crystal & space group & case & functional & result \\
\hline
Pt$_2$LaGeSi & P4/nmm & (1 0 0) surface, 4.4 Å film & DFT (PBEsol) & work function 4.17 eV \\
TaNbP$_2$ (tantalum niobium phosphide) & Pc & - & PET-OMat-S (machine-learned potential) & bulk modulus 198 GPa \\